Simulation summary

## SiO2 on (11-20)-oriented SiC (4H polytype), added N atom (bonded to 4 Si at 1.76 to 1.96 Å; 2.3 Å into the 4H-SiC from the interface) at N on C's site with added H (charge +2; 0.5 Å into the 4H-SiC from the interface) in a stack
HSE06 hybrid DFT results
remark: one small model of the interface
intrinsic-atomic-orbital (IAO) charge of N (ground state): -0.94 e

## bilayer of a-HfO2 on top of a-In2O3, added N atom (bonded to 2 O at 1.22 to 1.27 Å with an angle of 112°; 4.8 Å into the amorphous In2O3 from the interface) at an O vacancy with 2 N in place of 2 O beside it (charge +6; 1.3 Å into the amorphous In2O3 from the interface) in a stack
HSE06 hybrid DFT results
remark: one small model of the interface; includes a wider rearrangement of the stack; an unsure alignment; atoms move off their sites
intrinsic-atomic-orbital (IAO) charge of N (ground state): 0.37 e

## SiO2 on Si3N4, N atom (bonded to 2 Si at 1.61 to 1.64 Å with an angle of 117°; 0.0 Å from the defect's centre; 4.4 Å into the amorphous Si3N4 from the interface) at an N dangling bond (backed by two Si) (charge -1; 4.4 Å into the amorphous Si3N4 from the interface) in a stack
HSE06 hybrid DFT results
remark: one small model of the interface
intrinsic-atomic-orbital (IAO) charge of N (ground state): -1.17 e